First-principles data

At the PBEsol level, cubic ZnS shows a calculated energy band gap of 2.09 eV. In experiments on it, the band gap is 3.8 eV (zincblende, direct).